Formula	Case	Functional	Remark	Core-level C 1s binding-energy shift (relative to the mean line inside the 4H-SiC without the defect) [eV]
SiO2 on the polar faces of 4H-SiC	C atom (bonded to 1 C at 1.58 Å and 3 Si at 1.91 to 1.95 Å; 1.7 Å from the defect's centre; 3.2 Å into the 4H-SiC from the interface at the C face (000-1) of 4H-SiC) at a Si vacancy (charge +1; spin moment 1 μB; 3.8 Å into the 4H-SiC from the interface at the C face (000-1) of 4H-SiC) in a stack	r2SCAN ΔSCF on HSE06 geometries	atoms' shifts narrowly missed their lab check; one small model of the interface; the mean of any spin-split line; atoms move off their sites	1.21